{"formula": "Ca3P2S8", "sg": "P-3m1", "xc": "r2SCAN shifted to the HSE06 gap", "refractive index perpendicular to the c axis at 589 nm": 2.39, "refractive index at 589 nm for light polarized along c": 2.44}